First-principles data

According to DFT-HSE06, PtTi (P4/mmm, #123) (remark: doubtful: it includes the strain energy of another functional's geometry) has an enthalpy of formation of -0.99 eV per atom.
According to r2SCAN+rVV10, the neutral point defect V_Sn in SnPd₂SrAs (P4/nmm, #129) (30-site supercell) has a DOS within ~0.4 eV of EF of 0.417 states/eV per atom.
At the r2SCAN+D4 level, the point defect B_C (site 3 of 7) in silicon carbide (Cm, #8) (7.14% B substitution) shows a DOS within ~0.4 eV of EF of 0.034 states/eV per atom.
At the r2SCAN+D3(BJ) level, the (10-11) surface of 4H-Ag (P63/mmc) (11.4 Å film) shows a surface energy per unit area of 1.38 J m-2. Experimentally, Ag (Fm-3m) has a mean surface energy of 1.14 J/m² (crystal-vapour).
According to PET-OMat-S (machine-learned potential), the Sn₂Au₂CaSr (112̄0) surface (P3̄m1, #164) (9.6 Å thick layer) has a surface energy per unit area of 0.71 J m-2.
At the DFT-r2SCAN level, the neutral point defect V_Sr (next to 5 Ga and 3 Ir) in Ga₂IrSr₂ (C2/m, #12) (30-atom supercell, referenced to the pure elements) shows an E_f of 2.37 eV.
According to SevenNet-0 (machine-learned potential), the point defect In_Mg in Zn₂Cd₃MgO₆ (Pm, #6) (sublattice concentration 1/4) has a substitutional energy of 2.04 eV.
At the r2SCAN+SOC level, a neutral Nb-on-V antisite in NbV2 (Fd-3m) (24-atom cell) shows a DOS within ~0.4 eV of EF of 1.158 states/eV per atom.
At the optB88-vdW level, the Ga₂Ir₃Fe (101) surface (P4/mmm, #123) (8.5 Å thick layer) shows a DOS within ~0.2 eV of EF of 0.647 states/eV per atom, a near-EF spin polarization of -26.13 % and a largest local spin magnetic moment μ_spin of 3.022 μ_B.
According to BEEF-vdW, the point defect As_In in B2 InPd (sublattice concentration 1/16) (remark: doubtful: it includes the strain energy of another functional's geometry) has a substitutional energy of 0.47 eV.
At the DFT-PBEsol level, the neutral point defect Zr_Ca in ZrCa₆Se₈ (Fm3̄m, #225) (30-site supercell) (remark: doubtful) shows a net magnetic moment of the simulation cell (spin only) of 0.163 μ_B and a largest local spin magnetic moment μ_spin of 0.063 μ_B.
At the DFT-HSE06 level, the point defect P_Si (site 1 of 2) in keatite (silicon dioxide) (sublattice concentration 1/12) shows a theoretical widest band gap in the vicinity of the Fermi level of 7.229 eV and a theoretical HOMO-LUMO energy gap ΔEHL of 0.000 eV. Experiment gives undoped SiO2 (amorphous, fused silica) a band gap of 9.0 eV (298 K).
According to DFT-r2SCAN, Al₃Cu₃NbTa (P4mm, #99) has an a-axis length of 3.844 Å and a c-axis lattice parameter of 7.925 Å.
According to rev-vdW-DF2, the NbTa₂TiC₄ (100) surface (I4̄m2, #119) (11.0 Å thick layer) (remark: doubtful: it includes the strain energy of another functional's geometry) has a surface energy per unit area of 2.07 J m-2.
According to TM, Mo₂NbTaC₂ (P3m1, #156) has a DOS within ~0.4 eV of EF of 0.382 states/eV per atom.
At the DFT-PBEsol level, ordered AlP₀.₈Sb₀.₂ (R3m, #160) shows a DOS within ~0.4 eV of EF of 0.063 states/eV per atom.
At the DFT-HSE06 level, Pd₄Zr₃SbPAs₂ (Fmm2, #42) shows a ρ of 7.418 g/cc, a mean NN distance of 2.592 Å, an a-axis length of 8.578 Å, a unit-cell edge length b of 8.808 Å, a c-axis lattice parameter of 11.88 Å and a mean bond length at the Sb site for 4-fold coordination of 2.698 Å.
At the DFT-PBEsol level, the GeSiCSn (010) surface (Pmm2, #25) (9.4 Å thick layer) shows a surface energy per unit area of 1.12 J m-2.
At the DFT-PBEsol level, the neutral point defect V_Sc (site 3 of 3) in InSc₃Y₂N₆ (Pmm2, #25) (24-site supercell) (remark: doubtful: the moment doesn't fit the electron count, so bands are partly filled on this k-mesh) shows a net magnetic moment of the simulation cell (spin only) of 0.676 μ_B and a largest local spin magnetic moment μ_spin of 0.215 μ_B.
At the DFT-r2SCAN level, the point defect Pb_As (site 4 of 4) in Ni₃Zr₂Hf₂As₈ (P4̄m2, #115) (6.25% Pb substitution) shows an a-axis length of 3.867 Å, a c-axis lattice parameter of 17.33 Å, an average nearest-neighbor distance at the 4-coordinate dopant site of 2.567 Å and a relative change in mean atomic volume of 2.361 %.
According to DFT-PBEsol, a (100) film of Ni2AuZn (about 8 Å thick (on the ordered crystal's own axes)) has a DOS within ~0.2 eV of EF of 1.062 states/eV per atom.
According to DFT-HSE06, Cl substituting for S in Hg3SSeTe (Imm2) (1 in 5) has a theoretical HOMO-LUMO energy gap ΔEHL of 0.000 eV.
According to MS-B86bl, the Ag₄BaSb₂ (100) surface (P4₂/mnm, #136) (12.7 Å thick layer) has an electron work function of 4.05 eV.
According to vdW-DF2, the AlGa₂InO₆ (010) surface (C2/c, #15) (9.0 Å thick layer) has an electron affinity of 5.84 eV.
According to DFT-PBEsol, the TiZrHf₂N₄ (112̄0) surface (P3m1, #156) (4.6 Å thick layer) has an electron work function of 3.72 eV.
According to DFT-r2SCAN, the neutral point defect Sr_Sb in double perovskite InSr₂SbO₆ (40-site supercell) has a net magnetic moment of the simulation cell (spin only) of 3 μ_B and a largest local spin magnetic moment μ_spin of 0.360 μ_B.
At the optPBE-vdW level, the (100) surface of YTe2 (P4/nmm) (19.7 Å film) (remark: doubtful: it includes the strain energy of another functional's geometry) shows a surface energy per unit area of 0.45 J m-2.
At the rMS-RPBEl level, copper(II) oxide (P4₂/mmc, #131) shows a theoretical band gap of 0.00 eV.
At the r2SCAN+D3(BJ) level, a nanosheet of GaSF (Pnnm, #58) (3L) shows an average electron effective mass of 0.33 m_0.
At the GAM level, a (001)-oriented slab of Ni₂Mo (~8 Å slab cut parallel to {0001} of the hexagonal parent structure, with Cu occupying the outermost Ni sites) shows a DOS within ~0.2 eV of EF of 0.600 states/eV per atom.
At the DFT-r2SCAN level, the neutral point defect Pᵢ in Cu₂MgCaP₂ (P3̄m1, #164) (24-site supercell) shows a DOS within ~0.4 eV of EF of 0.245 states/eV per atom.
At the r2SCAN+rVV10 level, the AuO (001) surface (C2/c, #15) (10.2 Å thick layer) shows a DOS within ~0.2 eV of EF of 0.700 states/eV per atom.